Compound & Space group & System & Method & Remark & Formation energy E$_f$ [eV] \\
\hline
SrYZn2Ga2 & P-3m1 & neutral Ga-on-Zn antisite, 24-atom cell, from the pure elements & GGA-PBEsol & - & -0.2 \\
VMo$_2$WSe$_8$ & Pmm2 & neutral H at an interstitial site, 24-atom supercell, elemental reference states & HSE & doubtful: it includes the strain energy of another functional's geometry & -0.2 \\